DFT results

At the PET-MAD-S 1.6 (machine-learned potential) level, Y<sub>Ba</sub><sup>0</sup> (site 2 of 2) in Ba<sub>2</sub>LaYSe<sub>4</sub> [P2/m] (32 atoms per supercell, pure elements as reference) shows a defect formation enthalpy ΔH<sub>f</sub> of 1.00 eV.